Simulation summary

## Si₃C (space group P-4m2, #115)
PBE results
N(E) within ~0.4 eV of EF: 0.120 states/eV per atom

## CaTi₂S₄ (space group P2/m, #10), substitutional Pb impurity at the Ti site (site 2 of 2), with 12.5% lead
LDA results
N(E) within ~0.4 eV of EF: 0.509 states/eV per atom

## cubic Laves phase Au₂Na, neutral vacancy on the Au sublattice, 24-atom supercell
r2SCAN+D3(BJ) results
N(E) within ~0.4 eV of EF: 0.251 states/eV per atom

## Ta₃Mo₃N₄ (space group P4mm, #99), substitutional P impurity at the N site (site 3 of 4), with 25% phosphorus
TPSS results
N(E) within ~0.4 eV of EF: 0.440 states/eV per atom

## CoNiGe₄ (space group R-3m, #166)
PBEsol results
N(E) within ~0.4 eV of EF: 0.361 states/eV per atom

## Si₄Ge₃C (space group P-43m, #215), substitutional Al impurity at the Si site, with 25% aluminum
GFN1-xTB (tight binding) results
N(E) within ~0.4 eV of EF: 0.389 states/eV per atom

## W6MoN7 (space group Cm)
r2SCAN results
N(E) within ~0.4 eV of EF: 0.506 states/eV per atom

## LaAu (space group Cmcm, #63), substitutional Zr impurity at the La site, 1 of 12 replaced
r2SCAN results
N(E) within ~0.4 eV of EF: 0.756 states/eV per atom

## W₃GeSi₅ (space group Fmm2, #42), neutral O interstitial, 27-atom supercell
r2SCAN results
N(E) within ~0.4 eV of EF: 0.166 states/eV per atom

## CuAl2-type Ta₂Ni (space group I4/mcm, #140), substitutional Co impurity at the Ni site, with 12.5% cobalt
PBEsol results
N(E) within ~0.4 eV of EF: 0.912 states/eV per atom

## TiWSi₄ (space group F222, #22), neutral vacancy on the Ti sublattice, 36-atom supercell
PW91 results
N(E) within ~0.4 eV of EF: 0.315 states/eV per atom

## Ag₃Sb (space group Pmmn, #59), substitutional Si impurity at the Sb site, biaxial ε∥ = +1% on (010), 12.5% Si
PBEsol results
N(E) within ~0.4 eV of EF: 0.275 states/eV per atom

## SnGe5Si2 (space group P3m1), neutral Ge vacancy (next to 3 Si and 1 Sn), 32-atom cell
SCAN results
N(E) within ~0.4 eV of EF: 0.216 states/eV per atom

## CaAl₂Si₂ (space group P-3m1, #164), substitutional Ga impurity at the Si site, with 25% gallium
PW91 results
N(E) within ~0.4 eV of EF: 0.221 states/eV per atom

## FeB₄ (iron tetraboride) (space group Pnnm, #58), substitutional P impurity at the B site (6-fold site), with 12.5% phosphorus
rSCAN results
N(E) within ~0.4 eV of EF: 0.255 states/eV per atom
spin polarization P close to the Fermi level: -4.47 %
total spin moment ms of the cell: 1.834 μB
maximum local spin moment: 1.077 μB

## NbMoSSe3 (space group P3m1), Ta substituting for Nb (next to 3 S and 3 Se), 16.7% Ta
optB86b-vdW results
N(E) within ~0.4 eV of EF: 0.372 states/eV per atom

## TaNb₂N₃ (space group P-6m2, #187), substitutional Ti impurity at the Nb site, 1 of 8 replaced
PW91 results
remark: doubtful: the average over energy may be far from the value at the Fermi level itself, and can even change the other way
N(E) within ~0.4 eV of EF: 0.209 states/eV per atom

## Hf4N3 (space group I4/mmm), neutral N vacancy (site 2 of 2), 35-atom cell
vdW-DF-cx results
N(E) within ~0.4 eV of EF: 0.487 states/eV per atom

## MgZn2-type ZrRu₂, neutral vacancy on the Zr sublattice, 36-atom supercell
PBEsol results
N(E) within ~0.4 eV of EF: 1.046 states/eV per atom

## rock-salt zirconium mononitride (space group Fm-3m, #225)
revPBE results
N(E) within ~0.4 eV of EF: 0.328 states/eV per atom

## CsOs₂O₆ (space group I4₁/amd, #141), neutral vacancy on the Cs sublattice, 36-atom supercell
PBEsol results
remark: doubtful: the average over energy may be far from the value at the Fermi level itself, and can even change the other way
N(E) within ~0.4 eV of EF: 0.621 states/eV per atom

## W₅Ge₂Si₈ (space group C2/m, #12), substitutional Ta impurity at the W site (site 3 of 3), with 20% tantalum
WC results
N(E) within ~0.4 eV of EF: 0.227 states/eV per atom

## CoCu₂Al₃ (space group P4/mmm, #123), neutral vacancy on the Cu sublattice, 24-atom supercell
PBE results
N(E) within ~0.4 eV of EF: 0.301 states/eV per atom
spin polarization P close to the Fermi level: 1.07 %
total spin moment ms of the cell: 2.335 μB
maximum local spin moment: 0.637 μB

## CuIn₅Se₈ (space group F-43m, #216), neutral vacancy on the In sublattice (4-fold site), 28-atom supercell
PBEsol results
N(E) within ~0.4 eV of EF: 0.563 states/eV per atom

## Si5Ge4Sn (space group R3m)
r2SCAN+rVV10 results
N(E) within ~0.4 eV of EF: 0.077 states/eV per atom

## WMoN (space group I4₁md, #109)
PBEsol results
N(E) within ~0.4 eV of EF: 0.598 states/eV per atom

## SnSi₃Ge₄ (space group Cm, #8), substitutional Al impurity at the Si site (site 1 of 3), 1 of 12 replaced
PBEsol results
N(E) within ~0.4 eV of EF: 0.118 states/eV per atom

## Hf₂CSi (space group Pmc2₁, #26)
r2SCAN results
N(E) within ~0.4 eV of EF: 0.244 states/eV per atom

## D022 tantalum trialuminide (space group I4/mmm, #139)
PBEsol results
N(E) within ~0.4 eV of EF: 0.190 states/eV per atom

## Pt₂Pd₂GeSi₃ (space group Pm, #6), substitutional Ga impurity at the Si site (site 2 of 3), with 16.7% gallium
r2SCAN+rVV10 results
N(E) within ~0.4 eV of EF: 0.230 states/eV per atom

## CdAg (space group P4/mmm, #123)
r2SCAN results
N(E) within ~0.4 eV of EF: 0.249 states/eV per atom

## Al2Cu (space group P-3m1), neutral H interstitial, under +2% of biaxial strain in the (0001) plane ({111} on the underlying cubic axes), 27-atom cell
PBE+D3 results
N(E) within ~0.4 eV of EF: 0.271 states/eV per atom